Calculated properties

| formula | space group | method | remark | net moment [μB per atom] |
|---|---|---|---|---|
| Cr3Si-type Nb3Rh | - | r2SCAN+rVV10 | - | 0.00 |
| Co17Ge7O32 | P-43m | hybrid DFT (HSE06) | the magnetic order is undecided | 0.66 |
| Sm16RuZn7Sb32 | I-42m | r2SCAN+rVV10 | 4f moments left out; the magnetic order is undecided | 0.00 |
| Ba2HfO4 | Pbam | DFT (r2SCAN) | - | 0.00 |